Task: estimate the r²SCAN+rVV10 result for Cl3 Cu1 Zn1 in R3̄c.
Answer: D_calc 4.09 g/cm³, energy above the convex hull of competing phases 69 meV per atom and cohesion energy 2.99 eV/atom

Task: estimate the r2SCAN meta-GGA result for Lu1 S2 Sc1 in Pmmn.
Answer: cell volume per atom 19 Å³/atom

Q: What does r2SCAN meta-GGA give for Pt1 Sc1 Zn1 in Cmcm?
A: The D_calc is 9.88 g/cm³, the energy above the convex hull of competing phases is -71 meV per atom, the cohesion energy is 4.74 eV/atom and the Fermi-level density of states is 0.44 per eV per atom.

Task: estimate the r²SCAN+rVV10 result for Ag1 Sc1 Se2 in Fd3̄m.
Answer: calculated minimum direct energy gap 1.60 eV

Task: estimate the strained cells' stresses (r²SCAN) result for wurtzite beryllium oxide in P6₃mc (temperature: 300, bands: hse06, carriers: holes, doping: 19).
Answer: longitudinal elastic stiffness given to AMSET 448 GPa

Task: estimate the r²SCAN+rVV10 result for CsMgVO4 in R3.
Answer: cell volume per atom 20 Å³/atom

Q: What does HSE06 hybrid DFT give for As1 I1 Te1 in P3m1?
A: The calculated energy band gap is 1.4 eV.

Task: estimate the r2SCAN meta-GGA result for K1 Mo2 O9 Ta1 in Cm.
Answer: calculated energy band gap 2.5 eV